Simulation summary

PBEsol, harmonic gives SrLaAu3 [#63] a lowest optical phonon at Γ (negative if imaginary) by PBEsol of 27 cm⁻¹, a highest phonon at Γ without the LO shift by PBEsol of 140 cm⁻¹, a lowest phonon among the waves that double the cell (negative if imaginary) by PBEsol of 14 cm⁻¹, a most imaginary phonon (negative, or 0 if there is none) by PBEsol of 0 cm⁻¹, a top of the phonon spectrum by PBEsol of 148 cm⁻¹ and a mean phonon frequency by PBEsol of 82 cm⁻¹.